r2SCAN predicts that Hf2Rh4Pd2B (space group I4/mmm) has a volume of 14.4 Å³/atom.
r2SCAN gives Hf2Ni9Al (space group P4/mmm) a n(Hf 5d) per atom summed over filled states of 3.3, an occupied Hf 5d band center relative to the Fermi level of -3.23 eV, a n(Ni 3d) per atom summed over filled states of 8.9, an occupied Ni 3d band center relative to the Fermi level of -2.00 eV, a n(Al 3p) per atom summed over filled states of 2.4 and an occupied Al 3p band center relative to the Fermi level of -4.25 eV.